formula, case, method, remark, reaction energy for dissociation at 0 K [eV]
gas-phase dissociation SnF(hmds)⁻ → SnF⁻ + hmds, hmds: bis(trimethylsilyl)amido, ωB97M-V//ωB97X-D3(BJ), not checked against measurements, 3.58